Calculated properties

When In4GaAs5 in R3m is calculated with WC (remark: doubtful: it includes the strain energy of another functional's geometry), the E$_{form}$ is -0.21 eV/atom.

When GeHf$_3$O$_8$ in Amm2, #38 is calculated with MACE-MPA-0 (machine-learned potential), the E$_{form}$ is -3.17 eV/atom.

When Ga4SbAs3 in P-43m is calculated with DFT-PBEsol, the E$_{form}$ is -0.24 eV/atom.

When ordered MnS$_{0.5}$Te$_{0.5}$ in R-3m, #166 is calculated with DFT-PBE (remark: not the ground state; doubtful), the E$_{form}$ is -0.24 eV/atom.

When ordered Mg$_{0.375}$Zn$_{0.625}$O in Pm, #6 is calculated with SevenNet-0 (machine-learned potential), the E$_{form}$ is -1.92 eV/atom.

We ran DFT-PBE on ordered In$_{0.75}$Al$_{0.25}$N in R3m, #160 and found that its E$_{form}$ is -0.19 eV/atom.

We ran DFT-PBEsol on HfZr$_2$MoSi$_4$ in Pmmm, #47 and found that its E$_{form}$ is -0.46 eV/atom.

We ran MACE-MPA-0 (machine-learned potential) on ordered HfS$_{0.5}$Se$_{0.75}$Te$_{0.75}$ in P3m1, #156 (remark: doubtful: it includes the strain energy of another functional's geometry) and found that its E$_{form}$ is -1.20 eV/atom.

When TiNb$_3$WC$_5$ in R3m, #160 is calculated with DFT-PBE, the E$_{form}$ is -0.53 eV/atom.

When ordered Sr$_{0.5}$Ca$_{0.5}$TiO$_3$ in P4/mmm, #123 is calculated with DFT (r2SCAN), the E$_{form}$ is -3.42 eV/atom.

When HfNbGe$_2$O$_8$ in I-4m2, #119 is calculated with optB88-vdW (remark: doubtful: it includes the strain energy of another functional's geometry), the E$_{form}$ is -2.51 eV/atom.

When ordered Zr$_{0.5}$Ti$_{0.5}$VSi$_2$ in Pmmm, #47 is calculated with optB88-vdW (remark: doubtful: it includes the strain energy of another functional's geometry), the E$_{form}$ is -0.28 eV/atom.

When PbSc$_2$B$_2$Se$_7$ in R32, #155 is calculated with DFT-PBEsol (remark: doubtful: it includes the strain energy of another functional's geometry), the E$_{form}$ is -0.55 eV/atom.

We ran DFT (LDA) on ScInGaN$_3$ in Cm, #8 and found that its E$_{form}$ is -0.96 eV/atom.

We ran rev-vdW-DF2 on 1T-chromium disulfide and found that its E$_{form}$ is -0.69 eV/atom.

When Mg6CdZnSe8 in Cmmm is calculated with DFT (r2SCAN) (remark: doubtful: it includes the strain energy of another functional's geometry), the E$_{form}$ is -1.23 eV/atom.